First-principles data

With DD-r2SCAN, we obtain for a defect pair of a Cl atom occupying a C lattice site and an As atom occupying a Si lattice site in 4H-carborundum (space group P63mc) (on the hexagonal site of C and the hexagonal site of Si, net spin 1 μB at charge +1 and 0 μB at charge 0) (remark: depends on the cell's size; such values missed their lab check) a Franck–Condon relaxation energy in charge state +1 after a vertical transition from charge state 0 of 0.54 eV, a Huang–Rhys S of the final charge state +1 after a vertical transition at the geometry of charge state 0 of 8.5, an energy of the effective phonon mode at charge +1, 1D configuration coordinate for the +1/0 transition of 58 meV, a Franck–Condon relaxation energy in charge state 0 after a vertical transition from charge state +1 of 0.38 eV, a Huang–Rhys S of the final charge state 0 after a vertical transition at the geometry of charge state +1 of 5.7 and an energy of the effective phonon mode at charge 0, 1D configuration coordinate for the +1/0 transition of 58 meV.

Calculations on Sc on Al's site next to interstitial H in wurtzite AlN (space group P63mc) (net spin 1 μB at charge 0 and 0 μB at charge -1) with DD-r2SCAN (remark: one charge is never the lowest (negative U); such values missed their lab check) yield a Franck–Condon relaxation energy in charge state 0 after a vertical transition from charge state -1 of 1.12 eV, a Huang–Rhys S of the final charge state 0 after a vertical transition at the geometry of charge state -1 of 17, an energy of the effective phonon mode at charge 0, 1D configuration coordinate for the 0/-1 transition of 61 meV, a Franck–Condon relaxation energy in charge state -1 after a vertical transition from charge state 0 of 1.42 eV, a Huang–Rhys S of the final charge state -1 after a vertical transition at the geometry of charge state 0 of 19 and an energy of the effective phonon mode at charge -1, 1D configuration coordinate for the 0/-1 transition of 70 meV.

With DFT (r2SCAN), we obtain for a defect pair of an interstitial H atom and a Ta atom occupying a Hf lattice site in monoclinic hafnium(IV) oxide (space group P21/c) (net spin 0 μB at charge +2 and 1 μB at charge +1, in a metastable form at charge +1) (remark: one charge is never the lowest (negative U); the pair isn't bound at some charges; from an extrapolated curve; such values missed their lab check) a Franck–Condon relaxation energy in charge state +1 after a vertical transition from charge state +2 of 0.75 eV and a Huang–Rhys S of the final charge state +1 after a vertical transition at the geometry of charge state +2 of 13.

Calculations on a defect pair of an interstitial H atom and a W atom occupying a Hf lattice site in hafnium zirconate (HfZrO4) (space group Pc) (net spin 2 μB at charge +1 and 1 μB at charge 0, in a metastable form at charge 0) with DFT (r2SCAN) (remark: such values missed their lab check) yield a Franck–Condon relaxation energy in charge state +1 after a vertical transition from charge state 0 of 1.06 eV, a Huang–Rhys S of the final charge state +1 after a vertical transition at the geometry of charge state 0 of 30, an energy of the effective phonon mode at charge +1, 1D configuration coordinate for the +1/0 transition of 30 meV and an energy of the effective phonon mode at charge 0, 1D configuration coordinate for the +1/0 transition of 23 meV.

Calculations on a Sb atom occupying a Ga lattice site in beta-gallium sesquioxide (on the Ga site with 6 O neighbours at a mean 2.00 Å, net spin 0 μB at charge +2 and 1 μB at charge +1) with hybrid DFT (HSE06) (remark: one charge is never the lowest (negative U); such values missed their lab check) yield a Franck–Condon relaxation energy in charge state +2 after a vertical transition from charge state +1 of 1.37 eV, a Huang–Rhys S of the final charge state +2 after a vertical transition at the geometry of charge state +1 of 23, an energy of the effective phonon mode at charge +2, 1D configuration coordinate for the +2/+1 transition of 55 meV and an energy of the effective phonon mode at charge +1, 1D configuration coordinate for the +2/+1 transition of 43 meV.

With DFT (r2SCAN), we obtain for a defect pair of an interstitial H atom and a vacancy on the O sublattice in low quartz (silicon(IV) oxide) (net spin 0 μB at charge +1 and 1 μB at charge 0) (remark: one charge is never the lowest (negative U); such values missed their lab check) a Franck–Condon relaxation energy in charge state +1 after a vertical transition from charge state 0 of 2.79 eV.

Calculations on a Se atom occupying an O lattice site in monoclinic zirconium(IV) oxide (space group P21/c) (on the O site with 3 Zr neighbours at a mean 2.09 Å, net spin 0 μB at charge +8 and 1 μB at charge +7) with DFT (r2SCAN) (remark: it has rearranged away from the named sites; one charge is never the lowest (negative U); an unsure charge correction; from an extrapolated curve; such values missed their lab check) yield a Franck–Condon relaxation energy in charge state +8 after a vertical transition from charge state +7 of 1.63 eV and a Huang–Rhys S of the final charge state +8 after a vertical transition at the geometry of charge state +7 of 44.

With DD-r2SCAN, we obtain for a defect pair of a vacancy on the N sublattice and a B atom occupying a Si lattice site in beta-trisilicon tetranitride (on the N site with 3 Si neighbours at a mean 1.73 Å, net spin 0 μB at charge 0 and 1 μB at charge -1) (remark: one charge is never the lowest (negative U); such values missed their lab check) a Franck–Condon relaxation energy in charge state 0 after a vertical transition from charge state -1 of 0.91 eV, a Huang–Rhys S of the final charge state 0 after a vertical transition at the geometry of charge state -1 of 18, an energy of the effective phonon mode at charge 0, 1D configuration coordinate for the 0/-1 transition of 44 meV, a Franck–Condon relaxation energy in charge state -1 after a vertical transition from charge state 0 of 0.86 eV, a Huang–Rhys S of the final charge state -1 after a vertical transition at the geometry of charge state 0 of 17 and an energy of the effective phonon mode at charge -1, 1D configuration coordinate for the 0/-1 transition of 43 meV.